## HfNbNO3 in P21, (100) surface, 9.9 Å film
DFT (r2SCAN) results
ionisation energy: 7.3 eV

## ZnO in P42/mnm, (100) surface, 8.4 Å film
DFT-PBE results
ionisation energy: 5.6 eV
experiment: ZnO (P63mc): ionisation energy = 7.82 eV (photothreshold)

## trigonal MgZnO2 in P3m1, (11-20)-oriented surface, 8.2 Å thick film
PBE0@PBE results
ionisation energy: 7.6 eV

## monoclinic Hf3S4Se2 in Cm, two-dimensional crystal, 2-layer
PBE0@PBE results
ionisation energy: 6.7 eV

## monoclinic Sn2GeSeTe2 in P21/m, (010)-oriented surface, 8.7 Å thick film
PW91 results
ionisation energy: 4.5 eV

## orthorhombic InGaSTe in Pmn21, (100)-oriented surface, 6.1 Å thick film
DFT-PBEsol results
ionisation energy: 5.1 eV

## wurtzite BN, (10-10)-oriented surface, 11.1 Å thick film
DFT-PBE results
ionisation energy: 6.4 eV

## Si3Ge2Sn in P3m1, (11-20) surface, 8.0 Å film, hydrogen-capped
DFT-PBEsol results
ionisation energy: 4.6 eV

## Si in Ia-3, (110) surface, 11.8 Å film, hydrogen-capped
DFT-PBE results
ionisation energy: 4.4 eV

## monoclinic InTe in C2/m, (110)-oriented surface, 8.3 Å thick film
PW91 results
ionisation energy: 4.8 eV

## monoclinic SnSSe in C2/m, two-dimensional crystal, 2-layer
HSE06@PBE results
ionisation energy: 6.5 eV

## GaN, (10-10)-oriented surface, 8.3 Å thick film
HSE06@PBE results
ionisation energy: 6.5 eV
experiment: GaN (P63mc): ionisation energy = 7.5 eV (p-type; sum of electron affinity and band gap)

## B1 CaSe, (001)-oriented surface, 8.8 Å thick film
HSE06@PBE results
ionisation energy: 5.3 eV

## rock-salt AgCl in Fm-3m, (001) surface, 8.4 Å film
PBE+D3 results
ionisation energy: 5.6 eV
experiment: AgCl (Fm-3m): ionisation energy = 6 eV (photoemission threshold)

## Pb2Sn2SO3, two-dimensional crystal
DFT-PBE results
ionisation energy: 4.5 eV

## MgZnSe2 in P63mc, (10-10) surface, 7.2 Å film
hybrid DFT (HSE06) results
ionisation energy: 6.5 eV

## monoclinic Hf3ZrSe8 in P2/m, two-dimensional crystal, 1 ML
PBE+D3(BJ) results
ionisation energy: 5.5 eV

## Hf4S3Se5, two-dimensional crystal
DFT-PBEsol results
ionisation energy: 5.7 eV

## rhombohedral Ga4AlP5 in R3m, (11-20)-oriented surface, 7.7 Å thick film
HSE03 results
ionisation energy: 5.8 eV

## SrSnS3 in Pnma, (010) surface, 7.7 Å film
DFT-PBE results
ionisation energy: 5.5 eV

## orthorhombic PbCdSe2 in Pmn21, (100)-oriented surface, 6.1 Å thick film
HSE06@PBE results
ionisation energy: 5.3 eV

## orthorhombic MgZn2O3 in Immm, (001)-oriented surface, 9.0 Å thick film
DFT-PBE results
ionisation energy: 5.4 eV

## ZrO2 in P42/nmc, (100) surface, 9.0 Å film
HSE06@PBE results
ionisation energy: 6.3 eV

## orthorhombic InGa2P2As in Imm2, (010)-oriented surface, 4.0 Å thick film
PW91 results
ionisation energy: 5.0 eV

## CoCl2 in P-3m1, sheet, 2 layers
rev-vdW-DF2 results
ionisation energy: 6.4 eV

## tetragonal Pb2SSe in P4/nmm, (100)-oriented surface, 4.3 Å thick film
DFT-PBEsol results
ionisation energy: 4.8 eV

## CaAl2Si2-type BaCd2As2, (10-11)-oriented surface, 10.6 Å thick film
DFT (r2SCAN) results
ionisation energy: 3.9 eV

## tetragonal LiBaGaP2 in I-4m2, (100)-oriented surface, 7.9 Å thick film
DFT-PBEsol results
ionisation energy: 3.8 eV

## InN in F-43m, (110) surface, 3.5 Å film
DFT-PBEsol results
ionisation energy: 5.5 eV

## monoclinic AlCl3 in C2/m, two-dimensional crystal, 2-layer
PBE0@PBE results
ionisation energy: 9.2 eV

## monoclinic In2S2Se in C2, (100)-oriented surface, 14.8 Å thick film
PBEsol+D3(BJ) results
ionisation energy: 5.9 eV

## Sr2MgH6, (10-10) slab, film thickness ~9 Å, plane indexed on the ordered lattice
DFT-PBEsol results
ionisation energy: 2.8 eV